Simulation summary

When Pb3ZrTi2O9 (#6) is calculated with DFT-PBE (remark: doubtful), the hole effective mass (harmonic mean over directions) is 0.598 m₀.